Simulation summary

| compound | space group | theory | bulk modulus [GPa] |
|---|---|---|---|
| B2CSe | I-42d | SevenNet-l3i5 (machine-learned potential) | 236 |
| Zn2AsBr | I-42d | PET-MAD-S 1.6 (machine-learned potential) | 41 |
| Ir7Ta | Fm-3m | SevenNet-0 (machine-learned potential) | 324 |
| Ru3HfB | Pm-3m | MACE-MPA-0 (machine-learned potential) | 241 |
| GaCd2AgSe2S2 | Fmm2 | PBEsol | 60 |
| SnSi9 | Imm2 | PET-OMAD-S (machine-learned potential) | 81 |
| ZrMg6S8 | Fm-3m | PET-OMAD-S+D3(BJ) (machine-learned potential) | 78 |
| HfSc2O2 | Immm | HSE06 | 159 |
| In2PdY3 | P-3m1 | PET-OMAD-S (machine-learned potential) | 69 |
| Na2LiTaSSe3 | Cm | PBEsol | 9 |
| PdNi3Si4 | Amm2 | PBEsol | 182 |
| AlInMgO4 | Imma | PET-MAD-S 1.6 (machine-learned potential) | 162 |
| Rh2TiHfBa2P4 | C222 | SevenNet-l3i5 (machine-learned potential) | 76 |
| CdAlBiTe | R3m | r²SCAN | 42 |
| Ga2AlP2As | I-4m2 | PET-OMAD-S (machine-learned potential) | 75 |
| AgAl2AsTe2 | I-4m2 | PBEsol | 57 |
| Th2NiMgN4 | Pmm2 | HSE06 | 116 |
| ZnMg3Cd2S6 | P1 | PBEsol | 62 |
| Ba2MgIn3 | Cm | HSE06 | 31 |
| Ge3SnO8 | C2/m | r²SCAN | 238 |
| Sn2Sr | Pnma | PET-OMAD-S (machine-learned potential) | 26 |
| Ga4C2SSe | I-4 | PBEsol | 107 |
| La3YS8 | P1 | PET-OMat-S (machine-learned potential) | 60 |
| SrAuZn2Ga | Imm2 | PBEsol | 67 |